Crystal  System  Method  Remark  Result
Mo-site-doped 2H-MoSe₂ (P63/mmc) with an atomic ratio W/(Mo + W) of 4.17% (6.7×10²⁰ cm⁻³)  bulk layered crystal, periodic array of neutral dopants, at the undoped r2SCAN+rVV10 lattice, no spin-orbit coupling  HSE06 on r²SCAN+rVV10 geometries  not checked against measurements  scattering potential of the dopant for conduction electrons (product of cell volume and r.m.s. matrix element, wave vector change 0.63 Å⁻¹, 0.01 eV from the band edge) 6 eV Å³
F_O-doped Zn₂SnO₄ (P₄₁₂₂) at 1.56% O-site occupancy, 7.7×10²⁰ cm⁻³  periodic array of neutral dopants, site beside 3 Zn and 1 Sn, at the undoped r2SCAN lattice, site symmetry 1, no spin-orbit coupling  TASK on r²SCAN geometries  not checked against measurements; another form is close in energy, and other methods may prefer it  scattering potential of the dopant for conduction electrons (product of cell volume and r.m.s. matrix element, wave vector change 0.63 Å⁻¹, 1.11 eV from the band edge) 56 eV Å³
P-4m2 phase of GaAlAs₂ in which silicon substitutes for 12.5% of the gallium atoms (1.4×10²¹ dopants per cm³)  ordered alloy, periodic array of neutral dopants, at the undoped r2SCAN lattice, no spin-orbit coupling  TASK on r²SCAN geometries  not checked against measurements  scattering potential of the dopant for conduction electrons (product of cell volume and r.m.s. matrix element, wave vector change 1.11 Å⁻¹, 0.00 eV from the band edge) 67 eV Å³
arsenic-doped β-Ga₂O₃ (C2/m) at a doping level of 6.3×10²⁰ cm⁻³ (1.67% of the gallium sites)  periodic array of neutral dopants, site beside 6 O, at the undoped r2SCAN lattice, site symmetry m, no spin-orbit coupling  LAK on r²SCAN geometries  not checked against measurements; another form is close in energy, and other methods may prefer it  scattering potential of the dopant for conduction electrons (product of cell volume and r.m.s. matrix element, wave vector change 0.56 Å⁻¹, 0.92 eV from the band edge) 120 eV Å³
Zr-doped MgZnO₂ (Pmc2₁), 6.25% Zr_Mg, 1.3×10²¹ cm⁻³  ordered alloy, periodic array of neutral dopants, at the undoped r2SCAN lattice, no spin-orbit coupling  TASK on r²SCAN geometries  not checked against measurements  scattering potential of the dopant for conduction electrons (product of cell volume and r.m.s. matrix element, wave vector change 0.74 Å⁻¹, 1.26 eV from the band edge) 57 eV Å³
anatase TiO₂ (I41/amd) with Si/(Si+Ti) = 6.25% (1.8×10²¹ cm⁻³)  periodic array of neutral dopants, at the undoped r2SCAN lattice, no spin-orbit coupling  TASK on r²SCAN geometries  not checked against measurements  scattering potential of the dopant for conduction electrons (product of cell volume and r.m.s. matrix element, wave vector change 0.66 Å⁻¹, 0.12 eV from the band edge) 25 eV Å³
W-doped InGaZnO₄ (R3m, 4% of Zn sites, 4.9×10²⁰ cm⁻³)  crystal with Ga and Zn in separate layers, periodic array of neutral dopants, at the undoped r2SCAN lattice, site symmetry 3m, no spin-orbit coupling  DFT-r2SCAN  not checked against measurements  scattering potential of the dopant for conduction electrons (product of cell volume and r.m.s. matrix element, wave vector change 0.50 Å⁻¹, 0.80 eV from the band edge) 68 eV Å³
Cl_O-doped Zn₂SnO₄ (P₄₁₂₂) at 1.56% O-site occupancy, 7.7×10²⁰ cm⁻³  periodic array of neutral dopants, site beside 3 Zn and 1 Sn, at the undoped r2SCAN lattice, no spin-orbit coupling  LAK on r²SCAN geometries  not checked against measurements  scattering potential of the dopant for conduction electrons (product of cell volume and r.m.s. matrix element, wave vector change 0.63 Å⁻¹, 1.11 eV from the band edge) 23 eV Å³
molybdenum-doped GeO₂ in the rutile (P42/mnm) structure (Mo on 2.08% of Ge sites, 7.5×10²⁰ Mo atoms per cm³)  periodic array of neutral dopants, at the undoped r2SCAN lattice, no spin-orbit coupling  TASK on r²SCAN geometries  not checked against measurements  scattering potential of the dopant for conduction electrons (product of cell volume and r.m.s. matrix element, wave vector change 0.62 Å⁻¹, 1.07 eV from the band edge) 35 eV Å³
BAs (F-43m) at 3.12% S occupancy of the As site (1.1×10²¹ S atoms per cm³)  periodic array of neutral dopants, at the undoped r2SCAN lattice, no spin-orbit coupling  HSE06 on r²SCAN geometries  not checked against measurements  scattering potential of the dopant for conduction electrons (product of cell volume and r.m.s. matrix element, wave vector change 0.66 Å⁻¹, 0.01 eV from the band edge) 7 eV Å³
In₂O₃ (cubic, Ia-3) with a substitutional Ti content of 4.8×10²⁰/cm³ (1.56% of In lattice sites)  periodic array of neutral dopants, site beside 6 O, at the undoped r2SCAN lattice, site symmetry 2, no spin-orbit coupling  TASK on r²SCAN geometries  not checked against measurements; another form is close in energy, and other methods may prefer it  scattering potential of the dopant for conduction electrons (product of cell volume and r.m.s. matrix element, wave vector change 0.54 Å⁻¹, 0.99 eV from the band edge) 88 eV Å³
anatase TiO₂ (I41/amd) with Ta/(Ta+Ti) = 6.25% (1.8×10²¹ cm⁻³)  periodic array of neutral dopants, at the undoped r2SCAN lattice, no spin-orbit coupling  DFT-r2SCAN  not checked against measurements  scattering potential of the dopant for conduction electrons (product of cell volume and r.m.s. matrix element, wave vector change 0.66 Å⁻¹, 0.12 eV from the band edge) 2 eV Å³
I-substituted cubic ZnS (F-43m) ([I] = 1.6×10²¹ cm⁻³, 6.25% of S sites)  periodic array of neutral dopants, at the undoped r2SCAN lattice, no spin-orbit coupling  HSE06 on r²SCAN geometries  not checked against measurements  scattering potential of the dopant for conduction electrons (product of cell volume and r.m.s. matrix element, wave vector change 1.17 Å⁻¹, 1.21 eV from the band edge) 38 eV Å³
GaSb (F-43m) at 6.25% S occupancy of the Sb site (1.1×10²¹ S atoms per cm³)  periodic array of neutral dopants, at the undoped r2SCAN+rVV10 lattice, no spin-orbit coupling  LAK on r²SCAN geometries  not checked against measurements  scattering potential of the dopant for conduction electrons (product of cell volume and r.m.s. matrix element, wave vector change 1.03 Å⁻¹, 0.17 eV from the band edge) 98 eV Å³
GaAs (F-43m) at 6.25% Tl occupancy of the Ga site (1.4×10²¹ Tl atoms per cm³)  periodic array of neutral dopants, at the undoped r2SCAN lattice, no spin-orbit coupling  TASK on r²SCAN geometries  not checked against measurements  scattering potential of the dopant for conduction electrons (product of cell volume and r.m.s. matrix element, wave vector change 1.11 Å⁻¹, 0.41 eV from the band edge) 43 eV Å³
Pb-substituted 4H-SiC (P63mc, 2.78% of C atoms replaced, dopant density 1.3×10²¹ cm⁻³)  periodic array of neutral dopants, site beside 4 Si (hexagonal), at the undoped r2SCAN lattice, site symmetry 3m, no spin-orbit coupling  HSE06 on r²SCAN geometries  not checked against measurements; another form is close in energy, and other methods may prefer it  scattering potential of the dopant for conduction electrons (product of cell volume and r.m.s. matrix element, wave vector change 0.79 Å⁻¹, 0.40 eV from the band edge) 76 eV Å³